* low-density non-crystalline InGaZnO₄ (mass density 4.75 g/cm³), Zn atom (neighbours O at 1.80, 1.88 and 2.09 Å; nearest metal Ga at 2.83 Å; 2.53 Å from the defect) at an O vacancy (charge +2; the missing O was bonded to 1 In and 2 Zn; nearest metals In at 2.3 Å, Zn at 2.5 Å, Zn at 2.8 Å, Ga at 3.2 Å and Ga at 3.4 Å): DFT-r2SCAN (remark: such values missed their lab check; a learned potential made the glass) quadrupole coupling C_Q of ⁶⁷Zn -48.8 MHz, field-gradient asymmetry η 0.73